Calculated properties

Compound	Case	Theory	Remark	Result
gas-phase reaction Zr(NH2)(OMe)3 → Zr(OMe)3 + NH2	-	ωB97M(2)//PBE0-D3(BJ)	not checked against measurements	ΔH_diss(298 K) of the bond 405.0 kJ mol⁻¹
gaseous ZrCpH⁻	quartet, anion of: (cyclopentadienyl)hydridozirconium	ωB97X-D3(BJ)	a ground state's spin is unsure	Hirshfeld charge on Zr -0.10 e; sum of Hirshfeld atomic charges over the C5H5 ligand -0.60 e; Hirshfeld charge of the lone H atom attached to the central Zr atom -0.30 e; Hirshfeld spin on Zr 2.35; Hirshfeld α − β electron population of the cyclopentadienyl ligand 0.63; spin population (Hirshfeld) of the terminal hydrogen attached to the central zirconium 0.02